First-principles data

r2SCAN+U+rVV10 predicts that NiCrCl6 (space group P-31m, no. 162) has a magnetic moment per atom of 0.5 μB per atom.

r2SCAN gives full-Heusler ScPd2Pb a density of electronic states at ε_F of 0.44 per eV per atom.

r2SCAN+U predicts that Rb2KCrOF5 (space group Fmm2, no. 42) has a hull distance of 74 meV atom⁻¹ and a crystal density of 3.66 g/cm^3.

r2SCAN+rVV10 gives MnNbS4 (space group P2/m, no. 10) an abs(C_Q) for Nb of 43.8 MHz and a highest zero-field quadrupole resonance frequency of the Nb nuclei of 7.24 MHz.

r2SCAN gives Sc5Ru4Cu (space group P4/mmm) an absorption cross section per unit volume of a small sphere in water from 400 to 700 nm of 15 μm²/μm³ and an absorption cross section per unit volume of a small sphere in water from 700 to 1350 nm of 8.6 μm²/μm³.

r2SCAN gives BaLa2VO5 (space group Immm, no. 71) a Néel temperature of 66 K, a MFA critical temperature T_c of 343 K and a Curie-Weiss temperature θ_CW of -413 K.

r2SCAN+U predicts that CrSi4O10 (space group P-1) has an elastic tensor component C45 of -5.1 GPa, an elastic tensor component C46 of 0.7 GPa and an elastic tensor component C56 of -5.0 GPa.

r2SCAN gives Ra2PdO3 (space group Immm, no. 71) an electric field gradient V_zz at Ra of -19.7 ×10²¹ V/m² and an electric field gradient asymmetry η at the radium nucleus of 0.36.

r2SCAN predicts that YMn2AlC (space group Cmcm, no. 63) has a plasma frequency of 1.99 eV, a square root of the mean-square Fermi velocity of 2.71 ×10⁵ m/s, a ρ_0 × λ of 36.4 ×10⁻¹⁶ Ω m², an ω_p,min of 1.39 eV, a maximum Drude plasma frequency of 2.40 eV and a resistivity–mean free path product along the best axis of 24.9 ×10⁻¹⁶ Ω m².

r2SCAN predicts that Cu2PdSiSe4 (space group I-42m, no. 121) has a modulus of elasticity in shear of 17.9 GPa, an E-modulus of 49.7 GPa, a Poisson's ratio σ of 0.39, a crystal density of 5.69 g/cm^3, a bulk modulus B of 74.0 GPa and an elastic anisotropy index Aᵁ of 0.44.

r2SCAN predicts that PdPt5 (space group P4/mmm, no. 123) has an average Bader volume of Pd of 13.9 Å^3 and an average Bader volume of Pt of 15.5 Å^3.

r2SCAN predicts that ZnHf(SO4)3 (space group R3c, no. 161) has a Zn 3d PDOS per atom integrated over occupied states of 10, an occupied Zn 3d band centre relative to the VBM of -3.36 eV, a Hf 5d PDOS per atom integrated over occupied states of 1.7, an occupied Hf 5d band centre relative to the VBM of -4.80 eV, a S 3p PDOS per atom integrated over occupied states of 1.2 and an occupied S 3p band centre relative to the VBM of -6.32 eV.

r2SCAN+rVV10 shifted to the HSE06 gap predicts that RbSrCdBr5 (space group C2/c, no. 15) has a refractive index in the long-wavelength limit of 1.71, a high-frequency dielectric constant of 2.93, a refractive index at 589 nm of 1.75, a Δn(λ → ∞) of 0.028, a birefringence at 589 nm of 0.031 and a constringence of 30.

r2SCAN+rVV10 predicts that WMo2Te2S4 (space group P3m1, no. 156) has an absorptive part of the interband relative permittivity at 0.5 eV of 0.02, an absorptive part of the interband relative permittivity at 0.75 eV of 0.03, an absorptive part of the interband relative permittivity at 1 eV of 1.2, an absorptive part of the interband relative permittivity at 1.25 eV of 5.2, an absorptive part of the interband relative permittivity at 1.5 eV of 5.9 and an absorptive part of the interband relative permittivity at 2 eV of 8.9.

r2SCAN predicts that Ca4Rh (space group I41/amd) has a density of electronic states at ε_F of 0.54 per eV per atom.

r2SCAN gives iridium-193 Mössbauer spectra of MgRhIrGe (space group F-43m, no. 216) an isomer shift (IS) at the Ir site relative to Ir metal of -0.96 mm/s and a nuclear quadrupole splitting of Ir of 0.00 mm/s.

r2SCAN+rVV10 gives C10H20ClNO3 (space group Cc, no. 9) an abs(C_Q) for Cl of 5.26 MHz and a highest zero-field quadrupole resonance frequency of the Cl nuclei of 2.79 MHz.

r2SCAN gives ScHfGe4 (space group Amm2) a R(450 nm) of 52 %, a R(550 nm) of 55 %, a R(633 nm) of 59 % and a R(650 nm) of 60 %.

r2SCAN gives ScVSi (space group P4/nmm, no. 129) an absorptive part of the interband relative permittivity at 0.5 eV of 24, an absorptive part of the interband relative permittivity at 0.75 eV of 22, an absorptive part of the interband relative permittivity at 1 eV of 22, an absorptive part of the interband relative permittivity at 1.25 eV of 28, an absorptive part of the interband relative permittivity at 1.5 eV of 27 and an absorptive part of the interband relative permittivity at 2 eV of 22.

r2SCAN predicts that Ba3In8Al3 (space group C2/m, no. 12) has a plasma frequency of 3.74 eV, a square root of the mean-square Fermi velocity of 6.34 ×10⁵ m/s, a ρ_0 × λ of 23.9 ×10⁻¹⁶ Ω m², an ω_p,min of 3.00 eV, a maximum Drude plasma frequency of 4.26 eV and a resistivity–mean free path product along the best axis of 20.8 ×10⁻¹⁶ Ω m².

r2SCAN+U+rVV10 predicts that KAgCrBr6 (space group P312, no. 149) has a ΔE_f of -0.9 eV atom⁻¹.

r2SCAN gives Ba3MgIn (space group Cmcm, no. 63) a R(450 nm) of 51 %, a R(550 nm) of 61 %, a R(633 nm) of 51 % and a R(650 nm) of 52 %.

r2SCAN gives Nb3Al3C (space group Fd-3m, no. 227) a modulus of elasticity in shear of 119 GPa, an E-modulus of 296 GPa, a Poisson's ratio σ of 0.24, a crystal density of 6.01 g/cm^3, a bulk modulus B of 188 GPa and an elastic anisotropy index Aᵁ of 0.02.

r2SCAN gives Mg3Ag2Au (space group P-3m1, no. 164) a (ρλ)_max (worst transport axis) of 11.4 ×10⁻¹⁶ Ω m².